Calculated properties

Within SevenNet-0 (machine-learned potential), In3Ni4Si3 [Pm, no. 6] (remark: doubtful: it relaxed to a cell whose proportions differ from the given one's by over 8%) is found to have a Hill shear modulus of 16.52 GPa and an aggregate Young's modulus Y (VRH) of 45.75 GPa.
Co3LaB4O12 [R32, no. 155] (biaxially strained by +2% in the (0001) plane) was studied in PBEsol, where its calculated direct gap E_g,dir equals 0.630 eV.
Ga2ScYN4 [I-4, no. 82] was studied in SCAN, where its atomic volume equals 14 Å³ per atom.
A sheet of InSe was studied in PBEsol, where its average in-plane Young's modulus Y_2D equals 49.99 N/m.
Sn2Si3C4Ge [P3m1] was studied in rev-vdW-DF2, where its a-axis lattice constant equals 3.168 Å, its c equals 16.80 Å, its theoretical density equals 5.029 g/cm³ and its mean distance to the closest neighbouring atom equals 2.042 Å.
Within LDA, MoKCsF6 [F-43m, no. 216] (+2.4% [111] uniaxial strain, lateral dimensions fixed) is found to have a net spin moment of 0.2 μ_B/atom.
Al3NO3 [R-3m, no. 166] was studied in HSE06@PBE, where its calculated band gap E_g equals 5.8 eV.
Pb3MnV2O9 [Cmcm] was studied in r2SCAN, where its calculated lowest unoccupied minus highest occupied band energy on the Brillouin-zone sampling grid (can exceed the band gap, 0 if smaller than 0.1 eV) equals 1.30 eV.